1. NaBr3 (space group Pnma): r2SCAN+rVV10 ΔEf -0.84 eV atom⁻¹
2. MnAuAl2 (space group P4/mmm): r²SCAN ΔEf -0.30 eV atom⁻¹
3. WMo14Al (space group P4/mmm): r²SCAN ΔEf -0.02 eV atom⁻¹
4. RhTaO4 (space group Cmmm): r²SCAN ΔEf -2.14 eV atom⁻¹
5. CdTe (space group I4/m): r2SCAN+rVV10 ΔEf -0.38 eV atom⁻¹ [experiment: CdTe (zincblende, F-43m): formation enthalpy = -22.1 kcal/mol]
6. SnNbTi (space group Cmcm): r²SCAN ΔEf -0.32 eV atom⁻¹
7. Zr3MgN (space group C2/m): r²SCAN ΔEf -0.77 eV atom⁻¹
8. Co3Ge4 (space group Pnma): r²SCAN ΔEf 0.00 eV atom⁻¹
9. AlCuBr3Cl (space group P1): r2SCAN+rVV10 ΔEf -1.08 eV atom⁻¹
10. PtRhCo4 (space group Cmcm): r²SCAN ΔEf -0.05 eV atom⁻¹
11. Ni5GaSe8 (space group F-43m): r²SCAN ΔEf -0.40 eV atom⁻¹
12. SbAsTe3 (space group C2/m): r2SCAN+rVV10 ΔEf -0.05 eV atom⁻¹
13. OsMo2Ta6 (space group C2/m): r²SCAN ΔEf -0.30 eV atom⁻¹
14. C12H14Br2N2O4Zn (space group P-1): r2SCAN+rVV10 ΔEf -0.25 eV atom⁻¹
15. C11H10N2O3 (space group P-1): r2SCAN+rVV10 ΔEf -0.06 eV atom⁻¹
16. Co6YSi6 (space group P6/mmm): r²SCAN ΔEf -0.42 eV atom⁻¹
17. Zn2Pt3Sr3 (space group Cmcm): r²SCAN ΔEf -0.79 eV atom⁻¹
18. C8H5CrNO3 (space group P2_1/c): r2SCAN+rVV10 ΔEf -0.26 eV atom⁻¹
19. HgPb2BaF8 (space group Pmmm): r²SCAN ΔEf -2.72 eV atom⁻¹
20. ZrCuNaSe2S (space group Cmcm): r²SCAN ΔEf -1.30 eV atom⁻¹
21. TiMnLi2Se4 (space group P2/m): r²SCAN ΔEf -1.24 eV atom⁻¹
22. Ga2Os (space group Fddd): r²SCAN ΔEf -0.20 eV atom⁻¹
23. C6H12MnN8O2 (space group C2/c): r2SCAN+rVV10 ΔEf -0.20 eV atom⁻¹
24. Y3Ag4Si4 (space group Immm): r²SCAN ΔEf -0.49 eV atom⁻¹